ωB97X-D3(BJ) gives the reactant-side complex (gas-phase oxidative addition, CoCl2 + HI → CoHCl2I) (quartet spin state) a I-H distance (bond that the reaction breaks) of 1.61 Å, a I-H Mayer bond order (bond that the reaction breaks) of 0.96, a Co-I distance (bond that the reaction forms) of 2.71 Å, a Co-I Mayer bond order (bond that the reaction forms) of 0.46, a Co-H distance (bond that the reaction forms) of 3.28 Å and a Co-H Mayer bond order (bond that the reaction forms) of 0.00.

RPBE on r2SCAN geometries predicts that Os solute in ZrN [Fm-3m] (element-rich limits at μi = μi(pure element) or where a vacancy formation energy reaches zero, other compounds neglected) (remark: the same calculation in r2SCAN missed its lab check; this route is in doubt) has an equilibrium activation energy of diffusion by Zr vacancies, from its most stable site (Zr-rich) of 4.96 eV and an equilibrium activation energy of diffusion by Zr vacancies, from its most stable site (N-rich) of 2.19 eV.

r2SCAN+rVV10 gives Si(OEt)4 adsorbed on GaN(0001), with NH2 on three in four of the top Ga atoms and NH3 on the rest (adsorbed without dissociation, 0.95/nm²) (remark: the slab has an unscreened polarization field) a shortest nonbonded distance from adsorbate O to surface H of 2.51 Å.

rev-vdW-DF2 predicts that AlH(CH3) adsorbed on the PF3-precovered (3.3 nm⁻²), Al/Co-terminated CoAl(110) surface (0.91 nm² surface supercell) (remark: this method missed its lab check on clean surfaces; a bond is so stretched that an adsorbate may be little more than its pieces) has a formation energy (against Al(s) and CH4(g)) of -1.65 eV and a change in adsorption energy from the clean surface (positive if weaker) of -0.10 eV.

r2SCAN ΔSCF on r2SCAN+rVV10 geometries gives a C atom (bonded to H and 2 C; one of 2 alike) of intact adsorbed MgCp2 on pristine W(110) (coverage 0.88 × 10¹⁴ cm⁻²) (remark: not checked against measurements; partly dissociated, with a bond stretched by over 18%) a core-level C 1s binding-energy shift (relative to C bonded to H, 2 C and Mg in gaseous MgCp2, after adding the adsorbate-free surface's work function) of -0.74 eV, an initial-state part of the C 1s shift (relative to C bonded to H, 2 C and Mg in gaseous MgCp2, after adding the adsorbate-free surface's work function) of 1.93 eV and a final-state (screening) part of the C 1s shift (relative to C bonded to H, 2 C and Mg in gaseous MgCp2, after adding the adsorbate-free surface's work function) of -2.67 eV.

HSE06 + one-dimensional multiphonon theory gives Hf on In's site next to interstitial F in InGaZnO4 [P2/m] (with its cations ordered, on the In site with 6 O neighbours at a mean 2.19 Å, net spin 1 μB at charge +1 and 0 μB at charge 0, in a metastable form at charge 0) (remark: other routes probably dominate; such values missed their lab check badly, and real capture can be far faster) a direct multiphonon capture cross-section at 300 K (electron capture at charge +1) of 3.6e-16 cm², a direct multiphonon capture cross-section at 150 K (electron capture at charge +1) of 8.7e-16 cm², a direct multiphonon capture cross-section at 450 K (electron capture at charge +1) of 2.1e-16 cm², a direct multiphonon capture coefficient at 300 K (electron capture at charge +1) of 8.4e-09 cm³/s, an activation energy of the capture cross-section near 300 K (electron capture at charge +1) of -0.04 eV and a direct multiphonon capture cross-section at 300 K (hole capture at charge 0) of 2.9e-17 cm².

HSE06+rVV10 on r2SCAN+rVV10 geometries gives one Pb atom on a free-standing octahedral (1T) HfS2 monolayer missing one S atom from its upper face (adsorbed state reached from the upper face, periodic substrate layer of 47 atoms) (remark: the spin state depends on the k-mesh) a highest filled level relative to the vacuum (on the atom's side) of -4.89 eV and a lowest empty level relative to the vacuum (on the atom's side) of -4.61 eV.

ωB97M-V/SMD//B3LYP-D4 gives the aqueous cleavage of the Si-Ge bond of SiH2(GeH3)-GeH3 (a cluster model of SiGe) by water (6 further explicit waters, in pure water, associative path) (remark: this method missed its lab check; in ωB97M-V/SMD it lies below a neighboring minimum, so is no barrier from that side) a Gibbs energy of the first transition state relative to the separated reactants (Si-O forms and 2 H transfers, 25 °C) of 95.4 kJ/mol and a Gibbs energy of the third transition state relative to the separated reactants (2 H transfers, 25 °C) of 92.1 kJ/mol.

optB88-vdW//rev-vdW-DF2 predicts that the reaction AlH(CH3)2* → AlH(CH3)* + CH3* on Al-terminated RuAl(100) precovered with 1.9 dmbd per nm² (1.61 nm² cell, dmbd: 2,3-dimethylbutadiene) (remark: the same calculation in rev-vdW-DF2 missed its lab check on clean surfaces' barriers; the program warned about an electronic state) has a reverse activation barrier from the separately adsorbed products of 0.85 eV.

r2SCAN gives interstitial O in non-crystalline In2O3 (site where the defect resides as a peroxide in charge state 0, first O coordinated by In (2.16, 2.22 Å), second O by In (2.11, 2.33, 2.53 Å), Fermi level at the conduction band minimum, relative to ½O2) (remark: a learned potential made the glass; not checked against measurements, and a related check on crystals missed; a single hole may be bound too weakly; one site in one model) a formation energy (charge -1) of 0.19 eV.

HSE06 predicts that a substitutional W impurity at the Si site in 3C-SiC [F-43m] (3C polytype, charge +1, spin 1/2, about D2d symmetry, nucleus: Si with 4 C at 1.88 to 1.89 Å, 4.36 Å from the atom with the most spin, mean of 4 alike) (remark: the isotropic part lacks core polarization) has a principal ²⁹Si hyperfine value (smallest in size) of -1.15 MHz, a principal ²⁹Si hyperfine value (middle in size) of -1.18 MHz and a principal ²⁹Si hyperfine value (largest in size) of -1.76 MHz.

r2SCAN+rVV10 on rescaled r2SCAN geometries gives an interstitial O atom in ZrC [Fm-3m] (O pushes one C aside and takes its lattice position, H2O/H2 atmosphere at 1 bar of each gas, barring compound formation) (remark: not checked against measurements) a log10 of the solubility in O atoms per host atom (100 °C) of -13.2, a log10 of the solubility in O atoms per host atom (400 °C) of -7.6 and a log10 of the solubility in O atoms per host atom (800 °C) of -4.9.

r2SCAN predicts that interstitial O near the interface of amorphous SiO2 on amorphous InGaZnO4 (model 2) (6.3 Å into the amorphous InGaZnO4 from interface 2, bonded to 1 Ga + 1 In + 1 Zn at charge +2, bonded to 1 Ga + 1 In + 1 Zn at charge -2, Fermi level at the VBM of amorphous InGaZnO4, against O2 molecules) (remark: one site in one model; the defect moves or rebonds away from this site; not checked against measurements) has a formation energy (charge 0) of 0.93 eV.

TASK on r2SCAN geometries predicts that MgZnO2, Pmc2₁ phase, with 6.25% of Zn replaced by Mo (1.3 × 10^21 cm^-3) (ordered alloy, periodic array of neutral dopants, at the undoped r2SCAN lattice, site symmetry 1, no spin-orbit coupling) (remark: not checked against measurements; another form is close in energy, and other methods may prefer it) has a calculated gap between the doped cell's filled and empty bands (at the sampled k-points) of 0.679 eV.

RPBE on r2SCAN geometries gives vacancy-mediated Zr diffusion in V2AlC [P6_3/mmc] (substituting for Al, as a complex with a vacant Al site) (remark: not checked against measurements; an upper bound; activation energies built on it missed their lab check) a migration barrier (within the (001) plane) of 0.81 eV and a top of the highest hop in which the guest moves (above the lowest guest-vacancy pair) of 0.72 eV.

PBEsol predicts that the band of the rock of CH3 bonded to Si (mixed with the antisymmetric Si-C stretch of CH3 bonded to Si; the 2nd highest in wavenumber of 3 such; 2 modes per cell) at the reacting site after the step O-H* + SiMe3(NMe2) → O-SiMe3* + HNMe2 on hydroxylated alpha-Al2O3 (1-102) carrying 4.1 × 10¹⁴ terminal and 4.1 × 10¹⁴ bridging OH per cm² (1.2 nm² supercell) (remark: not checked against measurements; the product may have lower forms) has an infrared intensity (per cell, field normal to the surface) of 2.8 km/mol.